{"compound": "TiRe", "space_group": "Pm-3m", "method": "GGA-PBEsol", "calculated Eg [eV]": 0.0}
{"compound": "K2AsS3", "space_group": "#12", "method": "HSE", "calculated Eg [eV]": 3.0}